When H transfer from adsorbed PH$_{3}$ to the Mo/Si-terminated tetragonal MoSi$_{2}$(110) surface to give PH$_{2}$* and H* is calculated with r2SCAN+rVV10//rev-vdW-DF2 (remark: not checked against measurements), the Δ$_{r}$E for separately adsorbed species is 0.13 eV.
We ran r2SCAN+rVV10 on a single Mn atom adsorbed on clean TiC(100) (remark: functionals disagree on its spin) and found that its d$_{min}$(adatom–C) at the lowest-energy adsorption site is 2.04 Å, its perpendicular height over the clean surface's highest atom, in the most favorable site is 2.14 Å, its q$_{Bader}$ at the most stable adsorption site is 0.51 e and its magnitude of the Hirshfeld atomic spin population N↑ − N↓ of the adatom at the minimum-energy site is 5.35 μ_B.
We ran DFT-r2SCAN on an H atom (neighbours Zn at 1.62 Å (which has 3 O), In at 1.89 Å (5 O); nearest O at 2.24 and 2.34 Å) at interstitial H (charge -1; as H on metal; nearest metals Zn at 1.6 Å, In at 1.9 Å, Zn at 2.4 Å, Zn at 2.5 Å and Ga at 2.9 Å) in amorphous In-Ga-Zn-O (In:Ga:Zn = 2:1:3) (remark: such values missed their lab check, which had only other elements; a learned potential made the glass; usually not the lowest form at this charge) and found that its ²H quadrupole coupling constant C_Q is 0.050 MHz and its electric-field-gradient (EFG) asymmetry η is 0.70.
When a Zn atom (neighbours O at 1.90, 1.96, 1.98 and 1.98 Å; nearest metal In at 3.06 Å; 2.43 Å from the defect) at interstitial H (charge +1; as a hydroxyl; nearest metals Zn at 2.4 Å, Zn at 2.4 Å, In at 2.6 Å, Ga at 2.7 Å and In at 2.9 Å) in amorphous In-Ga-Zn-O (In:Ga:Zn = 5:1:6) is calculated with LAK on r2SCAN geometries (remark: such values missed their lab check; a learned potential made the glass), the C_Q (e²qQ/h) of ⁶⁷Zn is 10.5 MHz and the electric-field-gradient (EFG) asymmetry η is 0.45.